With r²SCAN, we obtain for TaNiPt2 (I4/mmm) a net magnetic moment μ of 0.00 Bohr magnetons per atom. Calculations on orthorhombic BaCu4Na2O8 (Immm) with r²SCAN yield a net magnetic moment μ of 0.00 Bohr magnetons per atom.